* LiSiSe₂ (No. 2): an optimally tuned hybrid (PBE-based, with a spin-orbit correction) computed lowest direct band gap minus fundamental band gap from the optimally tuned hybrid 0.10 eV
* cadmium chloride (No. 136): an optimally tuned hybrid (PBE-based, with a spin-orbit correction) computed lowest direct band gap minus fundamental band gap from the optimally tuned hybrid 0.10 eV
* MgZn3O4 (R3m): an optimally tuned hybrid (PBE-based, with a spin-orbit correction) computed lowest direct band gap minus fundamental band gap from the optimally tuned hybrid 0.00 eV
* BaAg₂GeS₄ (No. 121): an optimally tuned hybrid (PBE-based, with a spin-orbit correction) computed lowest direct band gap minus fundamental band gap from the optimally tuned hybrid 0.44 eV
* Ca2(Se2O5)(SeO3) (P-1): an optimally tuned hybrid (PBE-based, with a spin-orbit correction) computed lowest direct band gap minus fundamental band gap from the optimally tuned hybrid 0.05 eV
* BeSnP₂ (No. 115): an optimally tuned hybrid (PBE-based, with a spin-orbit correction) computed lowest direct band gap minus fundamental band gap from the optimally tuned hybrid 0.86 eV
* delafossite YCuO2 (R-3m): an optimally tuned hybrid (PBE-based, with a spin-orbit correction) computed lowest direct band gap minus fundamental band gap from the optimally tuned hybrid 0.09 eV
* CsCuHfSe₃ (No. 63): an optimally tuned hybrid (PBE-based, with a spin-orbit correction) computed lowest direct band gap minus fundamental band gap from the optimally tuned hybrid 0.00 eV
* BiAsO3 (P21/c): an optimally tuned hybrid (PBE-based, with a spin-orbit correction) computed lowest direct band gap minus fundamental band gap from the optimally tuned hybrid 0.32 eV
* Ag₂CdGeSe₂S₂ (No. 42): an optimally tuned hybrid (PBE-based, with a spin-orbit correction) computed lowest direct band gap minus fundamental band gap from the optimally tuned hybrid 0.00 eV
* TlLu7Ge4O20 (P1): an optimally tuned hybrid (PBE-based, with a spin-orbit correction) computed lowest direct band gap minus fundamental band gap from the optimally tuned hybrid 0.05 eV
* ordered Sn₁.₅Si₀.₅O₆P (No. 1): an optimally tuned hybrid (PBE-based, with a spin-orbit correction) computed lowest direct band gap minus fundamental band gap from the optimally tuned hybrid 0.06 eV
* CdZn3O4 (Pmn21): an optimally tuned hybrid (PBE-based, with a spin-orbit correction) computed lowest direct band gap minus fundamental band gap from the optimally tuned hybrid 0.00 eV
* cubic double perovskite barium zinc tungstate: an optimally tuned hybrid (PBE-based, with a spin-orbit correction) computed lowest direct band gap minus fundamental band gap from the optimally tuned hybrid 0.11 eV
* scheelite-type zirconium germanate: an optimally tuned hybrid (PBE-based, with a spin-orbit correction) computed lowest direct band gap minus fundamental band gap from the optimally tuned hybrid 0.16 eV
* Li₂ZnGeS₄ (No. 7): an optimally tuned hybrid (PBE-based, with a spin-orbit correction) computed lowest direct band gap minus fundamental band gap from the optimally tuned hybrid 0.12 eV
* Sr₂CaO₃ (No. 164): an optimally tuned hybrid (PBE-based, with a spin-orbit correction) computed lowest direct band gap minus fundamental band gap from the optimally tuned hybrid 0.19 eV
* Cs₂Ge₂Se₅ (No. 215): an optimally tuned hybrid (PBE-based, with a spin-orbit correction) computed lowest direct band gap minus fundamental band gap from the optimally tuned hybrid 0.00 eV
* mercuric fluoride (No. 136): an optimally tuned hybrid (PBE-based, with a spin-orbit correction) computed lowest direct band gap minus fundamental band gap from the optimally tuned hybrid 0.03 eV
* aluminum arsenide (No. 136): an optimally tuned hybrid (PBE-based, with a spin-orbit correction) computed lowest direct band gap minus fundamental band gap from the optimally tuned hybrid 0.20 eV
* LuYO₂(O₂) (No. 8): an optimally tuned hybrid (PBE-based, with a spin-orbit correction) computed lowest direct band gap minus fundamental band gap from the optimally tuned hybrid 0.16 eV
* B₆AsP₅ (No. 21): an optimally tuned hybrid (PBE-based, with a spin-orbit correction) computed lowest direct band gap minus fundamental band gap from the optimally tuned hybrid 0.05 eV
* In₂SnO₅ (No. 63): an optimally tuned hybrid (PBE-based, with a spin-orbit correction) computed lowest direct band gap minus fundamental band gap from the optimally tuned hybrid 0.11 eV
* lanthanum tantalate (No. 13): an optimally tuned hybrid (PBE-based, with a spin-orbit correction) computed lowest direct band gap minus fundamental band gap from the optimally tuned hybrid 0.26 eV
* Tl₄Sr₃O₅ (No. 11): an optimally tuned hybrid (PBE-based, with a spin-orbit correction) computed lowest direct band gap minus fundamental band gap from the optimally tuned hybrid 0.10 eV
* α-PbO2-type GeO2 (Pbcn): an optimally tuned hybrid (PBE-based, with a spin-orbit correction) computed lowest direct band gap minus fundamental band gap from the optimally tuned hybrid 0.00 eV
* indium monotelluride (No. 187): an optimally tuned hybrid (PBE-based, with a spin-orbit correction) computed lowest direct band gap minus fundamental band gap from the optimally tuned hybrid 0.00 eV
* potassium lead chloride (No. 14): an optimally tuned hybrid (PBE-based, with a spin-orbit correction) computed lowest direct band gap minus fundamental band gap from the optimally tuned hybrid 0.11 eV
* HfZrI8 (C2): an optimally tuned hybrid (PBE-based, with a spin-orbit correction) computed lowest direct band gap minus fundamental band gap from the optimally tuned hybrid 0.12 eV
* ordered MgSe₀.₂S₀.₈ (No. 160): an optimally tuned hybrid (PBE-based, with a spin-orbit correction) computed lowest direct band gap minus fundamental band gap from the optimally tuned hybrid 0.68 eV
* tantalum oxyphosphate (No. 62): an optimally tuned hybrid (PBE-based, with a spin-orbit correction) computed lowest direct band gap minus fundamental band gap from the optimally tuned hybrid 0.00 eV
* Zn3Be4O7 (P21): an optimally tuned hybrid (PBE-based, with a spin-orbit correction) computed lowest direct band gap minus fundamental band gap from the optimally tuned hybrid 0.00 eV